Computed values

We ran vdW-DF2 on In3AlN3P in Pm and found that its computed Eg is 0.00 eV.
We ran DFT (PBEsol) on CGe4 in Imma (on the lattice of Si4C) and found that its computed Eg is 0.00 eV.